1. Nb2Mo5 in C2/m, no. 12, ε_biax = -3% in the (001) plane: HSE06 volume 15.4 Å³ per atom
2. C2N2Te2 in P212121: HSE06+D3 mean electron effective mass 1.91 electron masses
3. ScSF in P6_3/mmc, no. 194: PET-OMat-S (machine-learned potential) volume 14.8 Å³ per atom
4. CoIn3Ni4 in P4/mmm: PET-OMat-S (machine-learned potential) volume 14.4 Å³ per atom
5. CdIrNiGa in F-43m, no. 216: PET-OMat-S (machine-learned potential) volume 14.9 Å³ per atom
6. Ba3SnO4 in Amm2: HSE06 volume 20.1 Å³ per atom
7. Ta2W2Co in I4/mmm, no. 139: r²SCAN (remark: not the ground state) elastic constant C13 175.9 GPa, elastic constant C33 360.1 GPa, elastic constant C44 110.6 GPa, largest spin moment on one atom 1.695 μB, Poisson's ratio (Hill average) 0.313, longitudinal speed of sound in a polycrystal 4.854 km/s
8. C6H6O7 in P212121: TASK (remark: doubtful) mean electron effective mass 9.02 electron masses
9. tetragonal CsAuBr3 perovskite, (001)-plane biaxial strain: -2.4%, cell clamped out of plane: PBEsol energy relative to the unstrained cell 7.507 meV/atom, mean in-plane stress, positive in tension -1.619 GPa
10. ZrTaCoNi3 in Cm, no. 8, Cm ordered phase, 33% dissimilar pairs: PBEsol calculated band gap 0.00 eV
11. MgAs2O6 in P-31m: PBEsol+D3 shear modulus (Hill average) 83.12 GPa, Young's modulus (Hill average) 208.5 GPa, elastic constant C11 349.4 GPa, elastic constant C12 136.4 GPa, elastic constant C13 59.17 GPa
12. Na2Cu2CaBi2 in R-3m, no. 166: PBEsol formation energy -0.28 eV per atom
13. Ge3Si4C3 in R3m, at 3 GPa: TM density of states within about 0.2 eV of the Fermi level 0.158 states/eV per atom
14. Al4InP2Sb3 in Imm2, no. 44, ε_[001] = +0.75%, uniaxial: r2SCAN+rVV10 mean electron effective mass 0.38 electron masses
15. MgSiSbAs in I2_12_12_1, no. 24: HSE06 calculated smallest direct gap 1.269 eV
16. ordered NiGe1.5Si0.5 in Aem2, no. 39, 6 GPa: LDA density of states within about 0.4 eV of the Fermi level 0.342 states/eV per atom
17. Zr3Co3Zn2Hg in Amm2, Pm order with 50% unlike pairs: PBEsol formation energy -0.30 eV per atom
18. Ru3Cu2Co7 in P3m1, no. 156: PET-OMat-S (machine-learned potential) elastic constant C44 79.24 GPa, Poisson's ratio (Hill average) 0.281, longitudinal speed of sound in a polycrystal 5.645 km/s, transverse speed of sound in a polycrystal 3.113 km/s, elastic Debye temperature 451.7 K
19. TiMn4Al in F-43m, no. 216, ε_biax = -1.5% in the (111) plane: r²SCAN lattice constant a 6.584 Å, density 6.860 g/cm³, mean distance to the nearest neighbour 2.440 Å, shortest distance from Mn to its first shell of neighbours 2.298 Å, longest distance from Mn to its first shell of neighbours 2.363 Å, strain normal to the (111) plane 1.502 %
20. Na2ZnSiTe4 in I-4, no. 82, 2 GPa: PET-MAD-S 1.6 (machine-learned potential) volume 29.7 Å³ per atom
21. NiAs-type AlAs in P63/mmc, +2% uniaxial strain along [0001]: r²SCAN mean transverse strain -0.618 %
22. TiCuFeAl in F-43m: WC formation energy -0.33 eV per atom
23. MgMoN2 in P63/mmc, +1% uniaxial strain along [11-20]: HSE06 mean electron effective mass 0.50 electron masses
24. Sc3As2Se in P-3m1, no. 164, at the lattice parameters of Sc3As2S: LDA+SOC density of states within about 0.2 eV of the Fermi level 0.288 states/eV per atom